First-principles data

We ran DFT-r2SCAN on the (010) surface of TiSi in Cmmm (4.1 Å film) and found that its surface energy σ is 1.08 J m⁻².
We ran PET-OMat-S (machine-learned potential) on KTiPBr (11-20) in R3m (d_slab = 7.5 Å) (remark: doubtful: the cells may differ in a second way, such as a distortion that only some of them made, so their differences needn't come from the stated change) and found that its surface energy σ is 0.04 J m⁻².
We ran PET-OMAD-S (machine-learned potential) on ordered Zr0.5Ti0.5Si (100) in Pmn21 (d_slab = 7.5 Å) and found that its surface energy σ is 2.04 J m⁻².
We ran RPBE on the (001) surface of rock-salt ZrN in Fm-3m (9.2 Å film) and found that its surface energy σ is 1.36 J m⁻².
We ran DFT-r2SCAN on PtNiGe2 (010) in Pmn21 (d_slab = 11.2 Å) and found that its surface energy σ is 1.69 J m⁻².
We ran SevenNet-0 (machine-learned potential) on orthorhombic manganese monophosphide (001) in Pnma (d_slab = 5.8 Å) and found that its surface energy σ is 1.47 J m⁻².
We ran MACE-MPA-0 (machine-learned potential) on the (11-20) surface of Al2PAs in R3m (7.9 Å film) and found that its surface energy σ is 0.70 J m⁻².
When the (0001) surface plane of LuF3 (lutetium(III) fluoride) in P-3c1 (d_slab = 6.8 Å) is calculated with PET-MAD-S 1.6+D3(BJ) (machine-learned potential), the surface energy σ is 0.79 J m⁻².
We ran DFT-PBE on TiMoAl6 (010) in C2/m (d_slab = 7.6 Å) and found that its surface energy σ is 1.82 J m⁻².
When WC-type tungsten mononitride (11-20) (d_slab = 5.7 Å) is calculated with DFT-PBEsol, the surface energy σ is 2.03 J m⁻².
We ran PET-OMat-S (machine-learned potential) on the (010) surface of MgGeAs2 in Pna21 (12.6 Å film) and found that its surface energy σ is 0.47 J m⁻².
We ran DFT-PBE on ordered Sn0.5Ge0.5O2 (001) in P2/c (d_slab = 7.6 Å) and found that its surface energy σ is 1.36 J m⁻².
We ran DFT-PBEsol on the (0001) surface of InGaO3 in R-3 (9.4 Å film) and found that its surface energy σ is 1.17 J m⁻².
We ran MACE-MPA-0 (machine-learned potential) on NiAs-type titanium monosulphide (10-10) (d_slab = 13.8 Å) and found that its surface energy σ is 0.94 J m⁻².
When Cu3Al (100) in Pmmn (d_slab = 4.2 Å) is calculated with SevenNet-0 (machine-learned potential), the surface energy σ is 1.20 J m⁻².
When WMo2C3 (010) in Cm (d_slab = 8.7 Å) is calculated with rev-vdW-DF2 (remark: doubtful: it includes the strain energy of another functional's geometry), the surface energy σ is 3.93 J m⁻².
We ran DFT-PBEsol on the (010) surface plane of zuktamrurite (iron diphosphide) (d_slab = 14.0 Å) (remark: doubtful) and found that its surface energy σ is 2.07 J m⁻².
We ran PET-OMAD-S (machine-learned potential) on Ga2SbBi (11-20) in R3m (d_slab = 11.2 Å) and found that its surface energy σ is 0.42 J m⁻².
We ran MACE-MPA-0+D3(BJ) (machine-learned potential) on ordered Sn0.5Si0.5O2 (010) in Cmmm (d_slab = 9.7 Å) and found that its surface energy σ is 1.57 J m⁻².
We ran DFT-r2SCAN on the (100) surface of Pb2Be2MgS5 in C2/m (6.4 Å film) (remark: doubtful: it includes the strain energy of another functional's geometry) and found that its surface energy σ is 0.13 J m⁻².
When the (100) surface of Sc2In2AlN5 in C2/m (9.1 Å film) is calculated with DFT-r2SCAN, the surface energy σ is 2.75 J m⁻².
We ran PET-OMAD-S (machine-learned potential) on Mo3InTe3 (0001) in P63/m (d_slab = 4.6 Å) and found that its surface energy σ is 0.87 J m⁻².
We ran DFT-PBE on RuIr (11-20) in P-6m2 (d_slab = 6.8 Å) (remark: doubtful: it includes the strain energy of another functional's geometry) and found that its surface energy σ is 3.30 J m⁻².
We ran MACE-MPA-0 (machine-learned potential) on the (100) surface of YSc2In2N5 in C2/m (4.7 Å film) and found that its surface energy σ is 1.76 J m⁻².